DFT results

## V2MoWO10 (space group P-4)
HISS results
remark: not the ground state
computed energy band gap: 3.92 eV

## Y3RuZn2 (space group P4/mmm)
HSE06 hybrid DFT results
remark: without LO-TO splitting
highest Γ-point phonon frequency: 200 cm⁻¹